First-principles data

Compound	Functional	Remark	Energy at the step's foot relative to the terrace [eV]
lone Ti adatom at a step of Nb(110) whose edge runs along a close-packed row	RPBE	functionals disagree on its spin; the slab's magnetism may be an artefact	-0.957
one Bi adatom at the triangular-microfaceted B step of the Zn(0001) surface	r2SCAN+rVV10	the adatom is metastable, as it's lower once it enters or rearranges the surface	-0.810
isolated rhenium adatom at a B step on Re(0001)	PBEsol	-	-0.873
single Rh atom adsorbed at an A-type, square-microfaceted step of Hf(0001)	RPBE	the slab's magnetism may be an artefact	-0.590
one Hf adatom at the triangular-microfaceted B step of the Ru(0001) surface	PBEsol	-	-0.775
one Pd adatom at the triangular-microfaceted B step of the Ir(111) surface	PBEsol	-	-0.784
single Bi atom adsorbed at an A-type, square-microfaceted step of Pd(111)	r2SCAN+rVV10	the slab's magnetism may be an artefact	-0.889
lone Pt adatom at a step of Au(100) whose edge runs along a close-packed row	PBEsol	the adatom is metastable, as it's lower once it enters or rearranges the surface	-0.263
isolated magnesium adatom at a B step on Mg(0001)	PBEsol	-	-0.685
lone Hf adatom at a step of V(110) whose edge runs along a close-packed row	PBEsol	-	-1.099
single Rh atom adsorbed at an A-type, square-microfaceted step of Pt(111)	RPBE	functionals disagree on its spin	-0.955